Calculated properties

| Compound | Case | Method | Paramagnetic gap from DMFT on the frontier bands [eV] | Paramagnetic-state persistent on-site moment (one Cartesian component) from dynamical mean-field theory on the frontier bands [Bohr magnetons] |
|---|---|---|---|---|
| lithiated spinel LiTiO2 | u: 5.5, j: 0.1, bands: r2scan, kelvin: 600 | r²SCAN+DMFT on the frontier bands at 600 K with U = 5.5 eV and J = 0.1 eV, paramagnetic | 1.9 | 1 |